Calculated properties

Formula & Space group & Method & Computed bandgap energy [eV] \\
\hline
GdTh5 & Cmmm & DFT (r2SCAN) & 0.00 \\